First-principles data

Formula; Space group; Case; Theory; Result
NbSn₂S₆; -; neutral S on the Sn site in a sheet, 27-atom cell; DFT (LDA); electronic DOS in a window of about ±0.4 eV centered on the Fermi energy 0.289 states/eV per atom
Ni₈Ge; I4/mmm; neutral H interstitial defect, 27-atom cell; DFT-PBEsol; "electronic DOS in a window of about ±0.4 eV centered on the Fermi energy 1.371 states/eV per atom; total spin magnetic moment of the cell 6.306 Bohr magnetons; largest local magnetic moment (spin contribution) 0.340 Bohr magnetons"
CaMnFeSi₂; I4̄m2; Ge dopant on a Si site, 25% Ge; rev-vdW-DF2; "electronic DOS in a window of about ±0.4 eV centered on the Fermi energy 0.661 states/eV per atom; spin polarization ratio near the Fermi energy -31.34 %; total spin magnetic moment of the cell 6.005 Bohr magnetons; largest local magnetic moment (spin contribution) 2.056 Bohr magnetons"
Ta₃W₄Mo₂; P3̄m1; -; DFT-r2SCAN; electronic DOS in a window of about ±0.4 eV centered on the Fermi energy 0.484 states/eV per atom
Hf₅Si₃; P6₃/mcm; Sb dopant on a Hf site (15-fold site), 1 in 20; DFT-HSE06; electronic DOS in a window of about ±0.4 eV centered on the Fermi energy 0.431 states/eV per atom
Sc₃In₂Te₆; C2/m; -; DFT-HSE06; electronic DOS in a window of about ±0.4 eV centered on the Fermi energy 0.225 states/eV per atom
ordered Hf₀.₅Ti₀.₅Zn; Fm3̄m; -; r²SCAN+SOC; electronic DOS in a window of about ±0.4 eV centered on the Fermi energy 0.533 states/eV per atom
Li₃SrNb₄O₁₂; Im3̄; S dopant on an O site, 1 in 24; r²SCAN+D3(BJ)-ATM; electronic DOS in a window of about ±0.4 eV centered on the Fermi energy 0.166 states/eV per atom
CaMgIn; Pnma; neutral Mg monovacancy, 24-atom cell; DFT-r2SCAN; electronic DOS in a window of about ±0.4 eV centered on the Fermi energy 0.590 states/eV per atom
Hf₆MnSn₂; P6̄2m; -; DFT-HSE06; electronic DOS in a window of about ±0.4 eV centered on the Fermi energy 0.613 states/eV per atom
IrRhCoAl₃; P4mm; -; DFT-HSE06; "electronic DOS in a window of about ±0.4 eV centered on the Fermi energy 0.171 states/eV per atom; spin polarization ratio near the Fermi energy 21.49 %; largest local magnetic moment (spin contribution) 1.321 Bohr magnetons"
Rh₄Co₅; I4/mmm; Fe dopant on a Co site (next to 8 Co and 4 Rh), 1 in 15; DFT-r2SCAN; "electronic DOS in a window of about ±0.4 eV centered on the Fermi energy 0.911 states/eV per atom; spin polarization ratio near the Fermi energy -45.62 %; total spin magnetic moment of the cell 42.72 Bohr magnetons; largest local magnetic moment (spin contribution) 3.184 Bohr magnetons"